Simulation summary

K2CaZnF6 [Fm-3m]; HSE06 (remark: without LO-TO splitting); highest optical phonon frequency at Γ 509 cm^-1
Na3CdF6 [R3, no. 146]; PBEsol (remark: without LO-TO splitting); highest optical phonon frequency at Γ 388 cm^-1
CaPd2P2 [P4/mmm, no. 123]; PET-OMat-S (machine-learned potential) (remark: without LO-TO splitting); highest optical phonon frequency at Γ 402 cm^-1
Ba2LaTaO6 [C2/m, no. 12], at 5 GPa; PBEsol (remark: without LO-TO splitting); highest optical phonon frequency at Γ 800 cm^-1